With r²SCAN+rVV10, we obtain for LaTiAs$_{2}$ in R$\bar{3}$m, no. 166 a volume of 22.4 Å³ per atom.
Calculations on MgSbO(PO$_{4}$) in P$\bar{1}$, no. 2 with r²SCAN+U+rVV10 yield a calculated band gap of 3.89 eV.
With DFT (r2SCAN), we obtain for Zr$_{2}$CrSi$_{2}$ in P4/mbm, no. 127 a volume of 17.1 Å³ per atom.
Calculations on CuMgNi$_{2}$O$_{4}$ in C2/m, no. 12 with r²SCAN+U yield a shear modulus of 86 GPa and a Young's modulus of 224 GPa.
Calculations on Ca$_{6}$AuO$_{8}$ in I4/mmm, no. 139 with DFT (r2SCAN) yield a formation energy of -2.60 eV per atom.
With DFT (r2SCAN), we obtain for Sc$_{2}$WCoOs$_{4}$B$_{2}$ in P4/mmm, no. 123 a shear strain at the peak stress of 9 % and an ideal shear strength of the (001) planes along a of 2.1 GPa.
Calculations on YScHfSe$_{5}$ in C2/m, no. 12 with r²SCAN+rVV10 yield a volume of 26.4 Å³ per atom.
Calculations on GaNbO2 in R3m with DFT (r2SCAN) yield a calculated band gap of 0.00 eV.